Calculated properties

- Au<sub>2</sub>Ag<sub>7</sub>InSn<sub>2</sub> (#156), neutral interstitial N, supercell size: 48 atoms, reference: pure elements: HSE (remark: doubtful: it includes the strain energy of another functional's geometry) defect formation energy 2.37 eV
- CaPt3B (Pm), neutral Ca vacancy, 30-atom cell, from the pure elements: r²SCAN+SOC (remark: doubtful: it includes the strain energy of another functional's geometry) defect formation energy 3.39 eV
- TiPtSTe<sub>3</sub> (#156), neutral Pt-on-Ti antisite defect, supercell size: 24 atoms, reference: pure elements: r²SCAN+D3(BJ) defect formation energy 2.49 eV
- In<sub>4</sub>GaAl<sub>3</sub>Sb<sub>8</sub> (#160), neutral Ga-on-In antisite defect (site 1 of 2), supercell size: 32 atoms, reference: pure elements: r²SCAN defect formation energy 0.03 eV
- Bi<sub>2</sub>Sb<sub>2</sub>Se<sub>3</sub>Te<sub>3</sub> (#12), neutral Sb vacancy defect, supercell size: 30 atoms, reference: pure elements: SevenNet-l3i5 (machine-learned potential) (remark: doubtful: it includes the strain energy of another functional's geometry) defect formation energy 1.28 eV
- MgCd<sub>2</sub>S<sub>2</sub>Se (#8), neutral Mg self-interstitial, supercell size: 36 atoms, reference: pure elements: r²SCAN defect formation energy 1.21 eV
- Li2PdTeO6 (R3), neutral Pd vacancy, 40-atom cell, from the pure elements: SevenNet-0 (machine-learned potential) defect formation energy 4.54 eV
- Cs<sub>5</sub>KBi<sub>2</sub> (#187), neutral K-on-Cs antisite defect (next to 3 Bi and 6 Cs), supercell size: 32 atoms, reference: pure elements: r²SCAN defect formation energy -0.14 eV
- Ta2W2MoRu5 (P2/m), neutral Ta vacancy, 30-atom cell, from the pure elements: GGA-PBEsol defect formation energy 1.87 eV
- ZrTiSn<sub>2</sub>Se<sub>8</sub> (#156), neutral Sn vacancy defect (site 2 of 2), supercell size: 48 atoms, reference: pure elements: rVV10 (remark: doubtful) defect formation energy 3.76 eV
- InGa<sub>4</sub>NAs<sub>4</sub> (#8), neutral As vacancy defect (site 4 of 4), supercell size: 30 atoms, reference: pure elements: LDA (remark: doubtful: it includes the strain energy of another functional's geometry) defect formation energy 2.60 eV
- Fe<sub>3</sub>Sn<sub>4</sub> (#12), neutral Sn self-interstitial, supercell size: 28 atoms, chemical potential limit: Fe-rich: HSE (remark: doubtful: it includes the strain energy of another functional's geometry) defect formation energy 2.94 eV
- Nb<sub>3</sub>Mo<sub>3</sub>PtAl (#146), neutral Pt-on-Nb antisite defect, supercell size: 32 atoms, reference: pure elements: r²SCAN defect formation energy -0.48 eV
- La2Cu2P3 (P-1), neutral La vacancy (10-fold site), 28-atom cell, from the pure elements: r²SCAN+SOC (remark: doubtful: it includes the strain energy of another functional's geometry) defect formation energy 5.29 eV
- Cr<sub>3</sub>N (#149), neutral Cr-on-N antisite defect, supercell size: 24 atoms, chemical potential limit: N-rich: MS1 (remark: doubtful: it includes the strain energy of another functional's geometry) defect formation energy 4.33 eV
- Ta<sub>4</sub>VCrC<sub>4</sub> (#166), neutral interstitial H, supercell size: 40 atoms, reference: pure elements: r²SCAN+rVV10 defect formation energy -0.06 eV
- In2GaTe3 (P-3m1), neutral In vacancy, 24-atom cell, from the pure elements: LAK (remark: doubtful: it includes the strain energy of another functional's geometry) defect formation energy -0.07 eV
- CaAuZnGa<sub>2</sub> (#44), neutral Ga vacancy defect (5-fold site), supercell size: 25 atoms, reference: pure elements: SevenNet-l3i5 (machine-learned potential) defect formation energy 0.81 eV
- Cr<sub>2</sub>Ir<sub>3</sub>B<sub>5</sub> (#44), neutral Ir-on-Cr antisite defect, supercell size: 50 atoms, reference: pure elements: GGA-PBEsol defect formation energy 0.73 eV
- Cu8Sb (I4/mmm), neutral Cu vacancy (next to 11 Cu and 1 Sb), 27-atom cell, Cu-rich: r²SCAN defect formation energy 0.94 eV
- Cd<sub>3</sub>HgZnS<sub>5</sub> (#1), neutral Zn-on-Cd antisite defect (site 1 of 3), supercell size: 30 atoms, reference: pure elements: optB88-vdW (remark: doubtful: it includes the strain energy of another functional's geometry) defect formation energy -0.35 eV
- Mg<sub>14</sub>GaSn (#38), neutral Mg vacancy defect (site 6 of 7), supercell size: 32 atoms, reference: pure elements: GGA-PBEsol defect formation energy 0.64 eV
- Nb<sub>6</sub>Mo<sub>5</sub>Rh (#12), neutral Mo vacancy defect (site 3 of 3), supercell size: 24 atoms, reference: pure elements: GGA-PBEsol defect formation energy 2.66 eV
- Mo<sub>2</sub>RhPt (#123), neutral Pt-on-Mo antisite defect, supercell size: 32 atoms, reference: pure elements: PET-OMat-S (machine-learned potential) defect formation energy 0.16 eV
- Si<sub>5</sub>GeSn<sub>4</sub> (#119), neutral Si-on-Sn antisite defect (site 1 of 2), supercell size: 30 atoms, reference: pure elements: HSE (remark: doubtful: it includes the strain energy of another functional's geometry) defect formation energy -0.07 eV
- huntite-type ErAl<sub>3</sub>B<sub>4</sub>O<sub>12</sub>, neutral B vacancy defect (site 1 of 2), supercell size: 40 atoms, reference: pure elements: r²SCAN defect formation energy 11.67 eV
- BaAlSnH (#156), neutral Ba vacancy defect, supercell size: 36 atoms, reference: pure elements: LDA (remark: doubtful: it includes the strain energy of another functional's geometry) defect formation energy 4.67 eV
- Ga<sub>4</sub>Al<sub>2</sub>As<sub>3</sub>Sb<sub>3</sub> (#156), neutral Al vacancy defect (next to 3 As and 1 Sb), supercell size: 36 atoms, reference: pure elements: GGA-PBEsol (remark: doubtful) defect formation energy 2.97 eV
- Cd<sub>3</sub>ZnSe<sub>2</sub>Te<sub>2</sub> (#25), neutral Cd vacancy defect (site 3 of 3), supercell size: 32 atoms, reference: pure elements: r²SCAN defect formation energy 2.80 eV
- Pt<sub>2</sub>SnBi (#187), neutral interstitial N, supercell size: 32 atoms, reference: pure elements: r²SCAN-L (remark: doubtful: it includes the strain energy of another functional's geometry) defect formation energy 2.89 eV
- HfSn<sub>2</sub>Pt<sub>2</sub>S<sub>10</sub> (#156), neutral S-on-Pt antisite defect (site 2 of 2), supercell size: 45 atoms, reference: pure elements: rVV10 defect formation energy 2.38 eV
- AlBr<sub>4</sub> (#2), neutral interstitial Li, supercell size: 30 atoms, reference: pure elements: mBEEF (remark: doubtful: it includes the strain energy of another functional's geometry) defect formation energy -1.97 eV